Computed values

formula; space group; system; functional; remark; result
ZrC; Fm-3m; Pt on Zr's site; optB86b-vdW on r2SCAN geometries; not checked against measurements; solution energy (against bulk Pt and bulk Zr) 5.02 eV
WN (tungsten nitride); Pm3̄m, no. 221; Sb dopant on a W site, chemical potentials bounded by the elemental phases or spontaneous vacancy formation, competing compounds not considered; RPBE on r2SCAN geometries; not checked against measurements; "solution energy (W-rich, Sb from bulk Sb) 4.90 eV; solution energy (N-rich, Sb from bulk Sb) 4.42 eV"
TaSi2; P6222; Cl trapped at a vacancy of Si, Cl next to 5 Ta and 7 Si, including the vacancy's formation, Cl taken from Cl2 gas, removed Si referred to the pure element; RPBE on rescaled r2SCAN geometries; not checked against measurements; "solution energy (without zero-point energy) 3.16 eV; solution energy (with zero-point energy from r2SCAN) 3.19 eV"
extra calcium atom in phosphosilicate glass with a 1:8 P-to-Si ratio; -; charge state q = 0, lowest-energy site per supercell, averaged over supercells; DD-PBE0 on r2SCAN geometries; "not checked against measurements; the glass is a bond-switching model"; solution energy (against a free Ca atom) -4.30 eV
Nb₄N₃ (niobium nitride); I4/mmm, no. 139; Cr dopant on a Nb site, lowest-energy inequivalent site; optB86b-vdW on r2SCAN geometries; not checked against measurements; solution energy (against bulk Cr and bulk Nb) 1.51 eV
TiSi (titanium silicide); Pnma, no. 62; Mg dopant on a Ti site, chemical potentials bounded by the elemental phases or spontaneous vacancy formation, competing compounds not considered; optB86b-vdW on r2SCAN geometries; not checked against measurements; "solution energy (Ti-rich, Mg from bulk Mg) 2.31 eV; solution energy (Si-rich, Mg from bulk Mg) 0.77 eV"
RuSi (ruthenium silicide); Pm3̄m, no. 221; W dopant on a Si site; RPBE on r2SCAN geometries; "not checked against measurements; may not be converged with the cell's size"; solution energy (against bulk W and bulk Si) 2.73 eV
RhSi; Pnma; Li on Si's site; RPBE on r2SCAN geometries; not checked against measurements; solution energy (against bulk Li and bulk Si) 1.51 eV